First-principles data

compound	space group	method	V/N [Å3/atom]
Ir9In5B4	P-62m	PBE	15.9